Computed values

| formula | case | theory | remark | ΔEc,nl on adsorption (nonlocal dispersion term) [eV] |
|---|---|---|---|---|
| Ti(NMe2)4 adsorbed on fluorinated anatase TiO2(101), with 5.2 terminal F and 5.2 bridging F per nm² | coverage 0.86 per nm², intact | r2SCAN+rVV10 | the gap nearly closes, so it's sensitive to the cell and method | -0.69 |